DFT results

Crystal; Symmetry; System; Method; Remark; Result
amorphous In2O3 (a-In2O3); -; "O atom (bonded to 4 In; to 3 In without the defect; 3.92 Å from the defect) at interstitial H (charge -1; as a hydroxyl; nearest metals In at 2.5 Å, In at 2.6 Å, In at 2.6 Å, In at 2.7 Å and In at 3.0 Å)"; r2SCAN; "not checked against measurements; a learned potential made the glass; it may ionize in a larger cell; metals trap two of the electrons, and in HSE06 such forms are almost never as stable as charge +1; includes a lasting rearrangement of the glass; without the cell's charged background, about 0.2 eV higher per unit of positive charge; with the core hole its sign may differ"; "initial-state O 1s core-level binding energy shift relative to the O average in the defect-free film 0.60 eV; ΔEB(O 1s, initial state) with respect to the same site in the defect-free cell 0.11 eV"
SiMe3(NMe2) adsorbed on bare 4H-SiC(11-20); -; coverage 0.93 per nm², reacted: split into SiC4H12N (on C and Si) and CH3 (on Si), 1 Si-C bond opened; HSE06-D3//r2SCAN+rVV10; "the same calculation in r2SCAN+rVV10 missed its lab check; other products may be lower"; ΔE_ads, reactive, from the gas phase (exothermic < 0) -4.63 eV
gas-phase silylation Sc(Me-amd)Cp2 + SiH4 → Sc(Me-amd)(SiH3)Cp + CpH; -; Me-amd: N,N'-dimethylacetamidinate; ωB97X-D3(BJ); -; "ΔrS(298 K, 1 bar) 47.4 J/(mol K); zero-point energy correction to the reaction enthalpy 2.5 kJ mol⁻¹"
wurtzite GaN; P63mc; interstitial W, charge +2, spin 1, about Cs symmetry, nucleus: Ga with 4 N at 1.90 to 2.00 Å, 2.84 Å from the atom with the most spin, mean of 2 alike; PBEsol on HSE06 geometries; the isotropic part lacks core polarization; "⁶⁹Ga isotropic hyperfine coupling 45.9 MHz; dipolar hyperfine coupling T(⁶⁹Ga) (A∥ = A_iso + 2T) 2.14 MHz"
Ta-doped 2H-MoTe2 (P63/mmc) with 2% of Mo sites substituted (2.6×10²⁰ cm⁻³); -; bulk layered structure, periodically repeated neutral impurities, r2SCAN+rVV10 lattice of the pure host, spin-orbit coupling not included; TASK on r2SCAN+rVV10 geometries; "the same calculation in HSE06 missed its lab check; the sampled k-points may miss some valleys"; "blue shift of the absorption edge of the undoped host at the same hole concentration in jellium 0.057 eV; optical effective mass m*_opt of the dopant-free host with as many holes and a uniform neutralizing background 1.10 m_0; unscreened plasma energy of the undoped host at the same hole concentration with a jellium background 0.571 eV"
hydroxylated wurtzite ZnO(0001), with 5.6 bridging OH per nm²; -; "surface O atom (bonded to H and 2 Zn; donating an H bond to O; 0.1 Å above the adsorbate-free surface's top heavy atom) beside intact adsorbed C2H4, coverage 0.92 per nm²"; r2SCAN ΔSCF on r2SCAN+rVV10 geometries; "the slab has an unscreened polarization field; the slab's own field lowers the top's lines by roughly 0.2 eV against the substrate's; a bond of the surface opens"; "O 1s core-level binding energy (CLBE, from the surface's pre-adsorption vacuum level, aligned to one measured peak) 533.84 eV; oxygen 1s core-electron binding energy shift (ΔCEBE) from the same level in the substrate 0.56 eV; ΔBE_initial(O 1s) vs. substrate peak -0.36 eV"
scission of the Si-O bond of Si(CH2CH2CF3)(CH3)2-OSiH3 by acid hydrolysis with H3O⁺ in aqueous medium, with Si(CH2CH2CF3)(CH3)2-OSiH3 a cluster model of a silylated oxide or low-k film; -; 3 added explicit waters, c(etchant) = 1 mol/L, along the associative path; LC-ωPBE-D3(BJ)/SMD//B3LYP-D4; "this method missed its lab check; the change with temperature is unreliable; probably too high, as the hydronium must stay beside the bond"; "log10(k_Eyring/s⁻¹) per bond at 80 °C with 1 mol/L etchant -3.7; log10(k_Eyring/s⁻¹) per bond at 160 °C with 1 mol/L etchant -2.4"
Y solute at the Σ19 (116)/[1-10] symmetrical tilt grain boundary of bcc Mo; -; solute at the Mo site with the most free volume, 1 atom per 0.61 nm²; r2SCAN; this method missed its lab check; energy change on moving the solute from a substitutional site in bulk Mo to the segregation site -2.58 eV
shorted FeCAP made of (001)-oriented Pca21 Hf0.5Zr0.5O2 and (111)-oriented, titanium-terminated TiN electrodes; -; 8 cation planes thick, ordered alloy, rock-salt TiN strained to fit the film, abrupt single-domain model, polarization counted from cubic fluorite, with 1/2 O removed and 1/2 F added for each outermost cation at its top interface, polarized away from the top interface; PBEsol on r2SCAN+rVV10 geometries; "the same calculation in HSE06 missed its lab check; the film became distorted at an interface"; "electron Schottky barrier height with polarization pointing away from the interface 0.78 eV; n-type SBH (polarization into the interface) 0.33 eV; hole Schottky barrier height with polarization pointing away from the interface 3.23 eV; hole barrier height for polarization directed toward the interface 3.68 eV"
SiH2Cl2 on Mo3Si(110) with Si termination and an O precoverage of 17.0 per nm²; -; lateral cell area: 1.35 nm²; rev-vdW-DF2; "this method missed its lab check on clean surfaces; the surface itself rearranges; the layer rearranges into a lower form than its reference; it may split as it lands; an adsorbed state may be short-lived; the search may have missed a lower arrangement of the layer; may include a further rebuilding of the surface; it binds differently on the clean surface"; ΔE_ads relative to the clean surface (positive = weaker adsorption) 1.14 eV
cubic Sc2O3; Ia-3; Zr on Sc's site next to a vacancy of O, in its lowest form at each charge; DD-r2SCAN; not checked against measurements; relaxation volume of the defect with charge 0 1.9 Å3
H-containing amorphous SiBCN (8 at.% H, simulated as Si28B24N54C8H10); -; reaction B-N + HBr → B-Br + H-N of one molecule with one B-N bond, mean of representative bonds, n = 3; r2SCAN+rVV10; "this method missed its lab check on reaction energies; the glass is a bond-switching model; this glass's gap and easiest reactions may be those of defects; many such bonds gave no path; at some sites the attacked bond doesn't fully break"; E(product) − E(empty glass) − E(free molecule) 0.28 eV